Calculated properties

* GaF3(01-12) surface with one added formula unit of GaF3, reaction Ga(NH3)* + 3 F* → GaF3(NH3)(g) at the added Ga atom (originally bonded to 6 F), 2.01 nm² cell: ωB97M-V//r²SCAN+rVV10 (remark: not checked against measurements) desorption energy of the etch product 2.88 eV